amorphous ternary oxide containing indium and zinc in a mole ratio of 5 to 1, Zn atom (bonded to 5 O at 2.02 to 2.07 Å), defect-free, melt-quenched sample 1 by LAK on r2SCAN geometries (remark: such values missed their lab check; a learned potential made the glass) -> C_Q(⁶⁷Zn) 18.2 MHz
amorphous ternary oxide containing gallium and zinc in a mole ratio of 1 to 5, Zn atom (bonded to 4 O; 3.16 Å from the defect) at interstitial H (charge -1; as H on metal; nearest metals Zn at 1.6 Å, Zn at 2.7 Å, Zn at 2.8 Å, Zn at 3.0 Å and Zn at 3.2 Å) by HSE06 on r2SCAN geometries (remark: such values missed their lab check; a learned potential made the glass; usually not the lowest form at this charge; includes a lasting rearrangement of the glass) -> C_Q(⁶⁷Zn) -21.8 MHz
InGaZnO4 (amorphous, quench rate = 270 K/ps), Zn atom (bonded to 4 O; 2.71 Å from the defect) at interstitial H (charge -1; as a hydroxyl; nearest metals Ga at 2.5 Å, Zn at 2.6 Å, Zn at 2.7 Å, In at 2.7 Å and Zn at 2.8 Å) by HSE06 on r2SCAN geometries (remark: such values missed their lab check; a learned potential made the glass; it may ionize in a larger cell; metals trap two of the electrons, and in HSE06 such forms are almost never as stable as charge +1; includes a lasting rearrangement of the glass) -> C_Q(⁶⁷Zn) 20.1 MHz
amorphous In-Ga-Zn-O (In:Ga:Zn = 1:3:2), Zn atom (bonded to 4 O; 3.36 Å from the defect) at interstitial H (charge -1; as H on metal; nearest metals Zn at 1.7 Å, Zn at 2.1 Å, Ga at 2.5 Å, In at 3.2 Å and Zn at 3.4 Å) by HSE06 on r2SCAN geometries (remark: such values missed their lab check; a learned potential made the glass; usually not the lowest form at this charge) -> C_Q(⁶⁷Zn) 25.0 MHz
amorphous In-Ga-Zn-O (In:Ga:Zn = 3:1:1), Zn atom (bonded to 4 O; 3.90 Å from the defect) at interstitial H (charge -1; as H on metal; nearest metals Ga at 1.7 Å, In at 1.8 Å, Zn at 2.7 Å, In at 3.2 Å and In at 3.3 Å) by LAK on r2SCAN geometries (remark: such values missed their lab check; a learned potential made the glass; usually not the lowest form at this charge) -> C_Q(⁶⁷Zn) 26.3 MHz
amorphous ternary oxide containing indium and zinc in a mole ratio of 1 to 5, Zn atom (bonded to 4 O at 1.91 to 1.98 Å) (the lower in coupling of 2 such), defect-free, melt-quenched sample 2 by HSE06 on r2SCAN geometries (remark: such values missed their lab check; a learned potential made the glass) -> C_Q(⁶⁷Zn) 13.1 MHz
amorphous In-Ga-Zn-O (In:Ga:Zn = 2:2:1), Zn atom (bonded to 5 O; 2.30 Å from the defect) at interstitial H (charge -1; as a hydroxyl; nearest metals Zn at 2.3 Å, Zn at 2.4 Å, Ga at 2.7 Å, Zn at 2.7 Å and Ga at 2.7 Å) by HSE06 on r2SCAN geometries (remark: such values missed their lab check; a learned potential made the glass; the structure isn't a minimum in HSE06; metals trap two of the electrons, and in HSE06 such forms are almost never as stable as charge +1) -> C_Q(⁶⁷Zn) -34.6 MHz
amorphous In-Ga-Zn oxide (In:Ga:Zn = 1:3:6), Zn atom (bonded to 4 O; 2.54 Å from the defect) at an O vacancy (charge +2; the missing O was bonded to 1 Ga and 3 Zn; nearest metals Zn at 2.1 Å, Ga at 2.3 Å, Zn at 2.5 Å, Zn at 2.6 Å and Zn at 3.1 Å) by HSE06 on r2SCAN geometries (remark: such values missed their lab check; a learned potential made the glass; includes a lasting rearrangement of the glass) -> C_Q(⁶⁷Zn) 31.8 MHz
amorphous ternary oxide containing gallium and zinc in a mole ratio of 2 to 1, Zn atom (bonded to 4 O at 2.01 to 2.04 Å), defect-free, melt-quenched sample 2 by r2SCAN with semicore states (remark: such values missed their lab check; a learned potential made the glass) -> C_Q(⁶⁷Zn) 28.1 MHz
amorphous In-Ga-Zn-O (In:Ga:Zn = 1:1:4), Zn atom (bonded to 4 O; 3.24 Å from the defect) at an O vacancy holding one H (charge -1; as H on metal; the missing O was bonded to 1 Ga and 3 Zn; nearest metals Ga at 1.7 Å, Zn at 2.0 Å, Zn at 2.5 Å, Zn at 2.6 Å and Zn at 3.3 Å) by LAK on r2SCAN geometries (remark: such values missed their lab check; a learned potential made the glass; it may ionize in a larger cell; metals trap two of the electrons, and in HSE06 such forms are almost never as stable as charge +1; includes a lasting rearrangement of the glass) -> C_Q(⁶⁷Zn) -20.4 MHz
amorphous In-Ga-Zn-O (In:Ga:Zn = 4:2:3), Zn atom (bonded to 4 O; 2.46 Å from the defect) at interstitial H (charge +1; as a hydroxyl; nearest metals Zn at 2.5 Å, In at 2.6 Å, Ga at 2.6 Å, In at 3.3 Å and Ga at 3.4 Å) by HSE06 on r2SCAN geometries (remark: such values missed their lab check; a learned potential made the glass; includes a lasting rearrangement of the glass; the sign means little, as η is near 1) -> C_Q(⁶⁷Zn) -28.7 MHz
amorphous In-Ga-Zn-O (In:Ga:Zn = 4:1:1), Zn atom (bonded to 4 O; 2.54 Å from the defect) at an O vacancy holding one H (charge -1; as H on metal; the missing O was bonded to 2 In, 1 Ga and 1 Zn; nearest metals Zn at 1.8 Å, In at 1.8 Å, Zn at 2.5 Å, In at 2.7 Å and In at 3.5 Å) by HSE06 on r2SCAN geometries (remark: such values missed their lab check; a learned potential made the glass; it may ionize in a larger cell; metals trap two of the electrons, and in HSE06 such forms are almost never as stable as charge +1) -> C_Q(⁶⁷Zn) 43.8 MHz